## I1 Mn1 O6 Rb1 (space group #149), V$_{O}^{0}$ defect, 27-atom cell, from the pure elements
PBEsol results
formation energy: 1.85 eV

## Ca2Ir4ZnP3 (space group P-4m2), neutral Ir vacancy (site 2 of 3), 30-atom cell, from the pure elements
r2SCAN+D3(BJ) results
remark: doubtful: it includes the strain energy of another functional's geometry
formation energy: 1.58 eV